First-principles data

| formula | case | method | remark | result |
|---|---|---|---|---|
| α-cristobalite SiO2(101) with a single-silanol density of 4.9 nm⁻² | band of the C-C stretch of CH2 bonded to two C (mixed with the rock of CH2 bonded to two C; the 2nd highest in wavenumber of 4 such; one mode per cell) at the reacting site after the step O-H* + Ir(EtCp)(cod) → O-Ir(cod)* + EtCpH (cod = 1,5-cyclooctadiene), 1.6 nm² cell | rev-vdW-DF2 | the product may have lower forms | mean length of the stretching bonds 1.533 Å |
| β-Si3N4(10-10) (NH2: 4.5 nm⁻², NH: 4.5 nm⁻²) | band of the antisymmetric N-H stretch of NH2 bonded to Si (2 modes per cell) at the reacting site after the step N-H* + HfCl4 → N-HfCl3* + HCl, 1.3 nm² cell | r2SCAN+rVV10 | the product may have lower forms | mean length of the stretching bonds 1.010 Å; Cartesian force constant between the bond's two atoms (along the bond) 42.2 eV/Å² |
| hydroxylated (001) surface of monoclinic HfO2 with 7.6 bridging OH groups per nm² | band of the antisymmetric Hf-O stretch of O bonded to three Hf (the 3rd highest in wavenumber of 3 such; one mode per cell) at the reacting site after the step O-H* + O-HfCl3* → (O)2HfCl2* + HCl (earlier: HfCl4 binds at O-H and loses Cl as HCl; one surface proton had also moved), 1.1 nm² cell | rev-vdW-DF2 | the product may have lower forms | mean length of the stretching bonds 2.006 Å |